DFT results

ZnHg3CdSe5 in R3m, No. 160
functional: Stillinger-Weber (force field)
bulk modulus: 55 GPa

TiSn2Se6 in R-3, No. 148
functional: rVV10
remark: doubtful: it relaxed to a cell whose proportions differ from the given one's by over 8%
bulk modulus: 38 GPa

Au3PtRu2V2 in Fmmm, No. 69
functional: SevenNet-l3i5 (machine-learned potential)
bulk modulus: 198 GPa

TlCs4ICl4 in I4/m, No. 87
functional: PET-OMat-S (machine-learned potential)
bulk modulus: 11 GPa

HfZr3C in Pm-3m
functional: DFT (LDA)
bulk modulus: 145 GPa

BiNaK2 in P63/mmc, No. 194
functional: DFT-PBEsol
bulk modulus: 14 GPa

TiIrCdAl in F-43m
functional: rVV10
bulk modulus: 152 GPa

AlZr2Mg in I4/mmm, No. 139
functional: PET-MAD-S 1.6 (machine-learned potential)
bulk modulus: 79 GPa

In2STeSe in Cc
functional: PET-OMAD-S+D3(BJ) (machine-learned potential)
bulk modulus: 32 GPa

AuCaSrAs in F-43m, No. 216
functional: MACE-MPA-0 (machine-learned potential)
bulk modulus: 40 GPa

PtRh2Mo3 in P-6m2, No. 187
functional: vdW-DF3-opt2
bulk modulus: 280 GPa

GaInV4C2 in P-6m2, No. 187
functional: MACE-MPA-0 (machine-learned potential)
bulk modulus: 171 GPa

AlMo2WN4 in P3m1, No. 156
functional: DFT-PBEsol
bulk modulus: 264 GPa

Hf2N2Se in P63/mmc, No. 194
functional: PET-OMAD-S (machine-learned potential)
bulk modulus: 163 GPa

ZnAu2Sc3 in P4/mmm, No. 123
functional: DFT-PBEsol
bulk modulus: 104 GPa

In2Mg3AgLa in P-4m2, No. 115
functional: PET-OMAD-S (machine-learned potential)
bulk modulus: 49 GPa

Ga6CdZn2Hf3 in C2/m, No. 12
functional: PET-OMat-S (machine-learned potential)
bulk modulus: 94 GPa

YNbO4 in I41/amd
functional: PET-MAD-S 1.6+D3(BJ) (machine-learned potential)
bulk modulus: 135 GPa

RhAlLi2O4 in P2/m, No. 10
functional: SevenNet-0 (machine-learned potential)
bulk modulus: 120 GPa

AlMn3Cr2 in P4/mmm, No. 123
functional: MACE-MPA-0 (machine-learned potential)
bulk modulus: 150 GPa

AlZnScO4 in R3m, No. 160
functional: DFT-PBEsol
bulk modulus: 185 GPa

Ru3AlNi2 in P3m1
functional: hybrid DFT (HSE06)
bulk modulus: 250 GPa

CuRhAs in F-43m, No. 216
functional: AM05
bulk modulus: 164 GPa

BiBa2Rb2Sb in P-4m2, No. 115
functional: DFT-PBEsol
bulk modulus: 19 GPa